Calculated properties

[DFT-PBEsol] monoclinic Al2Ga3InN6 in #8, uniaxial [010] strain of -1%: electron band mass = 0.19 m_0
[DFT-PBEsol] hexagonal TaMoS4 in #187, with the lattice vectors of MoReS4: electronic DOS in a window of about ±0.2 eV centered on the Fermi energy = 0.396 states/eV per atom